a-InGaZnO4 (cooling rate 270 K/ps), Ga atom (bonded to 4 O at 1.82 to 1.89 Å) (the 2nd highest in coupling of 3 such), quenched structure 6, no defects
functional: r²SCAN with semicore states
remark: such values missed their lab check; a learned potential made the glass
⁷¹Ga quadrupolar coupling constant C_Q: 20.2 MHz

amorphous InGaO_x (In/Ga = 1/1), Ga atom (bonded to 4 O; to 5 O without the defect; 3.94 Å from the defect) at an O vacancy (charge +2; the missing O was bonded to 4 In; nearest metals In at 2.1 Å, In at 2.2 Å, In at 2.5 Å, In at 2.7 Å and Ga at 3.7 Å)
functional: DFT-r2SCAN
remark: such values missed their lab check; a learned potential made the glass
⁷¹Ga quadrupolar coupling constant C_Q: -20.0 MHz
EFG asymmetry parameter η: 0.58

amorphous mixed oxide of indium, gallium and zinc in the atomic proportions 1:3:6, Ga atom (bonded to 4 O at 1.84 to 1.91 Å) (the higher in coupling of 2 such), quenched structure 3, no defects
functional: HSE06 on r²SCAN geometries
remark: such values missed their lab check; a learned potential made the glass
⁷¹Ga quadrupolar coupling constant C_Q: 12.5 MHz

amorphous In-Ga-Zn oxide (In:Ga:Zn = 3:1:2), Ga atom (bonded to 4 O at 1.82 to 1.87 Å) (the higher in coupling of 2 such), defect-free, quenched sample 5
functional: LAK on r²SCAN geometries
remark: such values missed their lab check; a learned potential made the glass
⁷¹Ga quadrupolar coupling constant C_Q: 12.0 MHz

amorphous mixed oxide of indium, gallium and zinc in the atomic proportions 5:1:3, Ga atom (bonded to 4 O at 1.82 to 1.91 Å), quenched structure 4, no defects
functional: HSE06 on r²SCAN geometries
remark: such values missed their lab check; a learned potential made the glass
⁷¹Ga quadrupolar coupling constant C_Q: 14.9 MHz

amorphous InGaO_x (In/Ga = 1/5), Ga atom (bonded to 6 O; 3.44 Å from the defect) at an O vacancy holding two H (charge 0; as two H on metals; the missing O was bonded to 1 In and 3 Ga; nearest metals Ga at 2.1 Å, Ga at 2.1 Å, In at 2.3 Å, Ga at 2.8 Å and In at 3.5 Å)
functional: LAK on r²SCAN geometries
remark: such values missed their lab check; a learned potential made the glass
⁷¹Ga quadrupolar coupling constant C_Q: 12.6 MHz

amorphous mixed oxide of indium, gallium and zinc in the atomic proportions 1:2:1, Ga atom (bonded to 4 O; 3.94 Å from the defect) at an O vacancy (charge +2; the missing O was bonded to 2 In and 1 Ga; nearest metals Ga at 2.0 Å, In at 2.0 Å, In at 2.9 Å, In at 3.4 Å and Ga at 3.5 Å)
functional: HSE06 on r²SCAN geometries
remark: such values missed their lab check; a learned potential made the glass; includes a lasting rearrangement of the glass
⁷¹Ga quadrupolar coupling constant C_Q: 7.0 MHz

amorphous Ga-Zn oxide (Ga:Zn = 5:1), Ga atom (bonded to 4 O; 3.20 Å from the defect) at an O vacancy holding two H (charge 0; as two H on metals; the missing O was bonded to 2 Ga and 2 Zn; nearest metals Zn at 1.8 Å, Ga at 2.0 Å, Ga at 2.1 Å, Zn at 2.3 Å and Ga at 3.3 Å)
functional: DFT-r2SCAN
remark: such values missed their lab check; a learned potential made the glass
⁷¹Ga quadrupolar coupling constant C_Q: 14.1 MHz
EFG asymmetry parameter η: 0.49

amorphous mixed oxide of indium, gallium and zinc in the atomic proportions 1:3:2, Ga atom (bonded to 5 O at 1.84 to 1.99 Å), quenched structure 3, no defects
functional: DFT-r2SCAN
remark: such values missed their lab check; a learned potential made the glass; the sign means little, as η is near 1
⁷¹Ga quadrupolar coupling constant C_Q: -7.0 MHz
EFG asymmetry parameter η: 0.92

amorphous mixed oxide of indium, gallium and zinc in the atomic proportions 2:1:1, Ga atom (bonded to 4 O; 2.93 Å from the defect) at interstitial H (charge -1; as H on metal; nearest metals Ga at 1.6 Å, In at 2.1 Å, Ga at 2.9 Å, Ga at 3.3 Å and Ga at 3.7 Å)
functional: LAK on r²SCAN geometries
remark: such values missed their lab check; a learned potential made the glass; usually not the lowest form at this charge; includes a lasting rearrangement of the glass
⁷¹Ga quadrupolar coupling constant C_Q: -25.6 MHz

amorphous mixed oxide of indium, gallium and zinc in the atomic proportions 5:1:6, Ga atom (bonded to 4 O at 1.79 to 1.90 Å), quenched structure 2, no defects
functional: HSE06 on r²SCAN geometries
remark: such values missed their lab check; a learned potential made the glass
⁷¹Ga quadrupolar coupling constant C_Q: 19.9 MHz

amorphous In-Ga-Zn oxide (In:Ga:Zn = 4:1:1), Ga atom (bonded to 5 O; 3.35 Å from the defect) at interstitial H (charge -1; as H on metal; nearest metals In at 1.8 Å, Zn at 2.1 Å, In at 2.6 Å, Zn at 2.8 Å and In at 3.0 Å)
functional: LAK on r²SCAN geometries
remark: such values missed their lab check; a learned potential made the glass; usually not the lowest form at this charge
⁷¹Ga quadrupolar coupling constant C_Q: 23.6 MHz

amorphous GaZnO_x (Ga/Zn = 1/1), Ga atom (bonded to 5 O at 1.84 to 2.14 Å), quenched structure 2, no defects
functional: r²SCAN with semicore states
remark: such values missed their lab check; a learned potential made the glass
⁷¹Ga quadrupolar coupling constant C_Q: -14.8 MHz

amorphous In-Ga oxide (In:Ga = 1:2), Ga atom (neighbours O at 1.80, 1.83, 1.87 and 1.92 Å; nearest metal Ga at 2.93 Å; 1.91 Å from the defect) at an O vacancy (charge +2; the missing O was bonded to 1 In and 2 Ga; nearest metals Ga at 1.7 Å, Ga at 1.9 Å, In at 2.2 Å, In at 3.2 Å and Ga at 3.5 Å)
functional: HSE06 on r²SCAN geometries
remark: such values missed their lab check; a learned potential made the glass
⁷¹Ga quadrupolar coupling constant C_Q: -18.4 MHz
EFG asymmetry parameter η: 0.82

amorphous In-Ga oxide (In:Ga = 3:1), Ga atom (bonded to 4 O; 2.20 Å from the defect) at an O vacancy holding two H (charge +2; as one H on metal and a hydroxyl; the missing O was bonded to 1 In and 2 Ga; nearest metals Ga at 1.7 Å, Ga at 2.2 Å, In at 2.4 Å, In at 3.2 Å and Ga at 3.4 Å)
functional: HSE06 on r²SCAN geometries
remark: such values missed their lab check; a learned potential made the glass; includes a lasting rearrangement of the glass
⁷¹Ga quadrupolar coupling constant C_Q: 37.7 MHz

amorphous mixed oxide of indium, gallium and zinc in the atomic proportions 2:2:1, Ga atom (bonded to 4 O; 3.60 Å from the defect) at interstitial H (charge -1; as H on metal; nearest metals Ga at 1.6 Å, In at 1.9 Å, Ga at 2.7 Å, Zn at 3.1 Å and Ga at 3.2 Å)
functional: LAK on r²SCAN geometries
remark: such values missed their lab check; a learned potential made the glass; usually not the lowest form at this charge
⁷¹Ga quadrupolar coupling constant C_Q: 14.3 MHz

amorphous InGaO_x (In/Ga = 2/1), Ga atom (bonded to 4 O; 3.80 Å from the defect) at interstitial H (charge +1; as a hydroxyl; nearest metals Ga at 2.4 Å, In at 2.7 Å, Ga at 2.8 Å, Ga at 3.0 Å and In at 3.2 Å)
functional: LAK on r²SCAN geometries
remark: such values missed their lab check; a learned potential made the glass
⁷¹Ga quadrupolar coupling constant C_Q: -23.6 MHz

amorphous mixed oxide of indium, gallium and zinc in the atomic proportions 2:1:2, Ga atom (bonded to 4 O at 1.82 to 1.88 Å) (the lower in coupling of 2 such), quenched structure 1, no defects
functional: DFT-r2SCAN
remark: such values missed their lab check; a learned potential made the glass
⁷¹Ga quadrupolar coupling constant C_Q: -17.3 MHz
EFG asymmetry parameter η: 0.39

amorphous In-Ga-Zn oxide (In:Ga:Zn = 3:2:1), Ga atom (bonded to 4 O; 3.41 Å from the defect) at an O vacancy (charge 0; the missing O was bonded to 2 In and 1 Ga; nearest metals In at 1.8 Å, In at 2.3 Å, Ga at 2.6 Å, Ga at 3.0 Å and Ga at 3.3 Å)
functional: HSE06 on r²SCAN geometries
remark: such values missed their lab check; a learned potential made the glass; it may ionize in a larger cell; the sign means little, as η is near 1
⁷¹Ga quadrupolar coupling constant C_Q: -9.4 MHz

amorphous In-Ga-Zn oxide (In:Ga:Zn = 1:4:1), Ga atom (bonded to 6 O; 3.69 Å from the defect) at interstitial H (charge +1; as a hydroxyl; nearest metals Ga at 2.3 Å, Zn at 2.5 Å, Ga at 2.5 Å, Ga at 2.5 Å and Zn at 2.8 Å)
functional: LAK on r²SCAN geometries
remark: such values missed their lab check; a learned potential made the glass
⁷¹Ga quadrupolar coupling constant C_Q: 11.5 MHz

amorphous-phase Ga2O3, Ga atom (bonded to 5 O at 1.85 to 2.24 Å), quenched structure 4, no defects
functional: DFT-r2SCAN
remark: such values missed their lab check; a learned potential made the glass
⁷¹Ga quadrupolar coupling constant C_Q: 14.5 MHz
EFG asymmetry parameter η: 0.51

amorphous mixed oxide of indium, gallium and zinc in the atomic proportions 1:1:2, Ga atom (bonded to 4 O; 3.68 Å from the defect) at interstitial H (charge -1; as a hydroxyl; nearest metals Zn at 2.3 Å, Zn at 2.4 Å, In at 2.5 Å, Zn at 2.8 Å and Zn at 3.1 Å)
functional: DFT-r2SCAN
remark: such values missed their lab check; a learned potential made the glass; metals trap two of the electrons, and in HSE06 such forms are almost never as stable as charge +1
⁷¹Ga quadrupolar coupling constant C_Q: 18.4 MHz
EFG asymmetry parameter η: 0.84